DFT results

derived from the RPA on formation and cohesion (on r2SCAN's orbitals) run on Ruddlesden-Popper Sr2TiO4 finished: random-phase approximation (RPA) formation energy E_f normalized per O atom = -5.81 eV
DFT (r2SCAN) run on WReB2 in No. 109 finished: bulk elastic modulus = 368 GPa
DFT (r2SCAN) run on MgHfZn2 in No. 143 finished: mass per unit volume = 7.90 g/cm³, ΔE vs. competing phases = 78 meV atom⁻¹, E_coh = 2.89 eV/atom, density of states at the Fermi energy = 0.46 per eV per atom
DFT (r2SCAN) run on NbFe2Au7 in P4/nmm finished: computed Eg = 0.00 eV
DFT (r2SCAN) run on BeSc2SiO6 in No. 14 finished: mass per unit volume = 4.32 g/cm³, ΔE vs. competing phases = 202 meV atom⁻¹, E_coh = 6.61 eV/atom
DFT (r2SCAN) run on NiAlO2 in No. 12 finished: E_form = -2.24 eV/atom
r2SCAN+rVV10 run on IrMoO5 in No. 139 finished: cell volume per atom = 13.6 A^3/atom
DFT (r2SCAN) run on Hf2Ta2HgSi in F222, (001) surface finished: E_surf = 2.13 J m-2
DFT (r2SCAN) run on BC3N in R3m finished: E_form = -0.35 eV/atom
r2SCAN+U run on CsFe2O4 in No. 182 finished: bulk elastic modulus = 46 GPa
DFT (r2SCAN) run on Ba2Sr2MnFeTa2O12 in C2/m finished: cell volume per atom = 13.4 A^3/atom
r2SCAN+rVV10 run on HgBeSe2 in No. 122 finished: mass per unit volume = 6.92 g/cm³, ΔE vs. competing phases = 31 meV atom⁻¹, E_coh = 3.08 eV/atom
r2SCAN+rVV10 run on MgAuInSe2 in No. 11 finished: mass per unit volume = 7.09 g/cm³, ΔE vs. competing phases = 42 meV atom⁻¹, E_coh = 3.55 eV/atom, density of states at the Fermi energy = 0.07 per eV per atom
DFT (r2SCAN) run on SrSc2IrO6 in No. 1 finished: cell volume per atom = 12.1 A^3/atom
DFT (r2SCAN) run on La2AlCr2N5 in P21/c finished: maximum local magnetic moment = 2.16 Bohr magnetons, Js = 0.00 T, absolute value of the spin polarization at EF = 0.00 %, ferromagnetic stabilization energy relative to the lowest competing magnetic order = -151 meV per magnetic atom
DFT (r2SCAN) run on Cr4Si3 in No. 10 (remark: the magnetic order is undecided) finished: total magnetic moment per atom = 0.00 μB/atom
r2SCANh run on Ca2RuH6 in No. 225 finished: cell volume per atom = 10.3 A^3/atom
DFT (r2SCAN) run on Mn2C in No. 58 finished: maximum local magnetic moment = 2.55 Bohr magnetons, Js = 1.95 T, absolute value of the spin polarization at EF = 13 %, ferromagnetic stabilization energy relative to the lowest competing magnetic order = 75.1 meV per magnetic atom
DFT (PBEsol) run on full-Heusler Ti2FeAl in No. 225 finished: mass per unit volume = 5.20 g/cm³, ΔE vs. competing phases = 176 meV atom⁻¹, density of states at the Fermi energy = 1.21 per eV per atom
r2SCAN+rVV10 run on Zn4InP5 in No. 29 finished: cell volume per atom = 18.2 A^3/atom
r2SCAN+U run on SrLa2MnO6 in No. 62 finished: E_form = -3.11 eV/atom
DFT (r2SCAN) run on Sr4ZnO5 in Pca21, no spin finished: mass per unit volume = 5.10 g/cm³, E_coh = 4.98 eV/atom
r2SCAN+rVV10 run on Ni2Sb2Te5 in R-3m finished: total magnetic moment per atom = 0.00 μB/atom
r2SCAN+U run on CoSc2ZrO6 in No. 139 finished: cell volume per atom = 15.6 A^3/atom